DFT results

Crystal & Space group & System & Functional & Result & expt. \\
\hline
AgHgSI & Pmma & - & r2SCAN+D4 & crystallographic density D$_{x}$ 6.65 g/cc; E$_{compound}$ − E$_{competing}$ phases -8 meV atom⁻¹ & AgHgSI (high-temperature orthorhombic): density 6.67 g/cm³ (directly measured density) \\
Pt5TlSb & P4/mmm & - & r²SCAN & net magnetic moment μ 0.00 μB/atom & - \\
hexagonal Sb$_{2}$Te & P-3m1 & - & r2SCAN+rVV10 & negative of the ratio of the real to the imaginary part of the permittivity at 633 nm 0.22; 633 nm reflectivity 72 % & - \\
Ti$_{6}$Si$_{2}$B & P-62m & - & r²SCAN & spin polarization of the current (negative for minority spin) 0.0 % & - \\
YBi$_{2}$O$_{4}$I & P4/mmm & - & r2SCAN+rVV10 & crystallographic density D$_{x}$ 7.97 g/cc; E$_{compound}$ − E$_{competing}$ phases -68 meV atom⁻¹; cohesive energy 4.94 eV/atom & - \\
SrPd$_{3}$Tl$_{2}$ & P6mm & - & r²SCAN & r2SCAN resistivity of a square wire of width 8 nm at 300 K 10.9 μΩ·cm & - \\
Li$_{3}$Cu$_{2}$SbO$_{6}$ & C2/c & - & a learned potential, Reuss's bound at 300 K, on a structure that the potential relaxed and DFT didn't & Reuss-averaged bulk modulus B$_{R}$ at 300 K (ML potential) 87.1 GPa & - \\
NaCuCO$_{3}$ & Pnma & - & an independent-particle absorption spectrum (r2SCAN+rVV10, shifted to HSE06's gap) & birefringence at 589 nm 0.297; refractive index at a wavelength of 589 nm 1.91; calculated offset of the absorption edge above E$_{g}$ 0.39 eV & - \\
NaCa$_{4}$Be$_{5}$Si$_{5}$ & P-6m2 & - & r²SCAN & logarithmic average phonon frequency ω$_{log}$ in r2SCAN 35.4 meV; intrinsic London penetration depth calculated with r²SCAN 84 nm; clean-limit coherence length (r2SCAN) 3210 nm; Fermi-surface variation of the superconducting energy gap Δ calculated with r2SCAN 139 %; twice the first moment of the Eliashberg function α²F(ω) in r2SCAN 736 meV² & - \\
Hg$_{2}$SnSe$_{4}$ & I-4 & - & optB86b-vdW & crystallographic density D$_{x}$ 6.98 g/cc; E$_{compound}$ − E$_{competing}$ phases 8 meV atom⁻¹ & density 7.03 g/cm³ (thiogallate (defect chalcopyrite)) \\
SbIO$_{2}$F$_{4}$ & P-1 & - & r2SCAN+D4 & formation enthalpy -1.69 eV/atom & - \\
Cs3InGe3Cl12 & R3m & - & r2SCAN+rVV10 & lowest zone-center optical phonon frequency 24 cm^-1; frequency of the highest optical mode at the Γ point (LO–TO splitting included) 321 cm^-1; mean polar phonon frequency 73 cm^-1 & - \\
NaFeSe2 & I-42d & - & r2SCAN+rVV10 & maximum eigenvalue of the hole effective-mass tensor 7.95 m_e; energy separation to the next band at the valence band maximum 0.48 eV; closest approach in energy of the next band to the lowest conduction band in the vicinity of the CBM 0.12 eV; minimum VB1–VB2 splitting over states near the VBM 0.35 eV & - \\
tetragonal RbLi3Br4 & No. 121 & - & r²SCAN & calculated bandgap 4.97 eV & - \\
Mg$_{2}$VN$_{3}$ & Cc & - & r2SCAN, for one domain at 0 K & absolute value of the piezoelectric charge constant d$_{33}$ along the c axis 19.3 pC/N & - \\
BaCeNi$_{2}$P$_{2}$ & P-3m1 & - & r²SCAN & mean atomic volume 19.7 Å³ per atom & - \\
AgPaO$_{3}$ & R-3c & - & r²SCAN & crystallographic density D$_{x}$ 8.67 g/cc; E$_{compound}$ − E$_{competing}$ phases 10 meV atom⁻¹; cohesive energy 6.28 eV/atom & - \\
ZrTa$_{2}$Tc$_{2}$Os & P3m1 & - & r²SCAN & net magnetic moment μ 0.00 μB/atom & - \\
HfBeB & P-6m2 & - & r2SCAN+rVV10 & crystallographic density D$_{x}$ 9.82 g/cc; cohesive energy 6.29 eV/atom; DOS at E$_{F}$ 0.299 per eV per atom & - \\
TaBeB & Pnma & - & r²SCAN & mean atomic volume 10.1 Å³ per atom & - \\
B3 AlSb & - & - & r2SCAN+rVV10 & formation enthalpy -0.24 eV/atom & formation enthalpy -50.2 kJ/mol, or -0.26 eV/atom (cubic, 298 K) \\
KAg$_{3}$S$_{2}$ & Fd-3m & - & r²SCAN & formation enthalpy -0.49 eV/atom & - \\
Y$_{2}$AsTe & P6$_{3}$/mmc & - & r2SCAN, for the best-conducting or the mean polarisation & E$_{pl}$ of the lowest plasmon mode (best-conducting or average polarization) 15.93 eV & - \\
CsLiMnS$_{2}$ & I-4m2 & - & r²SCAN & electron effective mass 1.92 m_e & - \\
WZ InP & - & - & rev-vdW-DF2 & net magnetic moment μ 0.00 μB/atom & - \\
NaScS2 & I41/amd & temperature: 300, bands: hse06, carriers: holes, doping: 19 & phonons at Γ and the response to a field (r2SCAN) & low-frequency dielectric constant used as input to AMSET 27.1; effective polar optical phonon energy 41 meV & - \\
RbSrBi2O6 & Fm-3m & - & PBE & net magnetic moment μ 0.00 μB/atom & - \\
K$_{2}$BaMgPt & P4/nmm & - & r²SCAN & solar absorptance of a flat surface 43 %; negative of the ratio of the real to the imaginary part of the permittivity at 633 nm 0.88; 633 nm reflectivity 54 %; visible light transmission (VLT) at 10 nm film thickness 69 %; difference in %R between polarizations (λ = 633 nm) 12 points; imaginary part of the interband dielectric function averaged over 800–2500 nm 15.6 & - \\
Ti$_{3}$Ta$_{2}$Sb & P-3m1 & - & r²SCAN & net magnetic moment μ 0.00 μB/atom & - \\
PbBi6O4(PO4)4 & P-1 & - & r2SCAN+rVV10 & formation enthalpy -2.00 eV/atom & - \\
Cs$_{2}$Bi$_{2}$ZnS$_{5}$ & Pnma & - & r2SCAN+rVV10 & lowest zone-center optical phonon frequency 20 cm^-1; frequency of the highest optical mode at the Γ point (LO–TO splitting included) 300 cm^-1; mean polar phonon frequency 69 cm^-1 & - \\
KLa$_{3}$O$_{2}$N$_{2}$ & Cm & - & r2SCAN+rVV10 & E$_{compound}$ − E$_{competing}$ phases 0 meV atom⁻¹ & - \\